Calculations on PbGa2Te4 in I-4, tetragonal with r2SCAN+rVV10 yield a magnetic moment of 0.0 μB/atom. With optB86b-vdW, we obtain for 1T-titanium diselenide in P-3m1, trigonal a magnetic moment of 0.0 μB/atom.